MnNi₃Te₃Se (R3m) was studied in r²SCAN (remark: doubtful: the cells may be in different spin or electronic states, so their differences needn't come from the stated change), where its E_mix (ref. MnNi₃Se₄ and MnNi₃Te₄, both P4̄3m) equals 67.16 meV per atom.